Computed values

BLYP predicts that orthorhombic AlPt2Ca2 (space group Immm) (under uniaxial strain of -0.75% in the [001] direction) has a calculated band gap of 0.0 eV.

evGW@r²SCAN predicts that rhombohedral CsCl3 (space group R-3m) has a calculated band gap of 7.1 eV.